With rVV10, we obtain for N substituting for S (site 2 of 2) in Ge4S2SeTe [Pm] (25% N) a calculated maximum gap around the Fermi energy of 0.730 eV and a calculated energy separation between the highest filled and lowest empty states of 0.000 eV. With HSE06@PBE, we obtain for Al substituting for Sn in HfSnS2Se2 [C2] (1 in 5) (remark: doubtful) a calculated maximum gap around the Fermi energy of 1.301 eV.